Cd2Rb2S4Sr [No. 12]
functional: PET-OMAD-S (machine-learned potential)
K_0: 25 GPa

GaIn3P2Sb2 [No. 160]
functional: SevenNet-0 (machine-learned potential)
K_0: 42 GPa

SrTiO3 [P21/m]
functional: GGA-PBEsol
K_0: 79 GPa
measured: SrTiO3 (tausonite, Pm-3m): bulk modulus = 176 GPa (powder, isothermal, static compression)

FeRh4 [No. 87]
functional: MACE-MPA-0 (machine-learned potential)
remark: not the ground state
K_0: 248 GPa